Calculated properties

compound, symmetry, case, functional, remark, result
Ta7Zr, P4/mmm, -, MACE-MPA-0 (machine-learned potential), -, cell volume per atom 18.8 Å^3/atom
GeNiPrRhSb, P4/nmm, at the lattice parameters of PrRhNiSnSb, PBEsol+SOC, -, DOS within ~0.2 eV of EF 2.125 states/eV per atom; maximum site-projected spin moment 1.950 Bohr magnetons; magnitude of the largest atomic orbital magnetic moment 1.746 Bohr magnetons
Ti2CoCu, I4/mmm, -, PBEsol, -, net magnetic moment μ 0.10 μB per atom
Cu3V, P63/mmc, -, MACE-MPA-0 (machine-learned potential), not the ground state, cell volume per atom 12.7 Å^3/atom
BiCoTi6, Pm-3, at 6 gigapascals, r2SCAN, -, lattice parameter along the a axis 5.022 Å; crystallographic density Dx 7.277 g/cm3; mean distance to the closest neighbouring atom 2.445 Å; average nearest-neighbor distance at the 12-coordinate Co site 2.767 Å
Co3Fe3Pt2, Fmmm, -, r2SCAN, doubtful: it relaxed to a cell whose proportions differ from the given one's by over 8%, net magnetic moment μ 1.95 μB per atom
Se4WZr, P2/m, -, HSE06, -, calculated bandgap 0.00 eV
AgINi2O6, R3, -, PBEsol, not the ground state; without LO-TO splitting, maximum zone-center phonon frequency (no LO-TO splitting) 564 cm^-1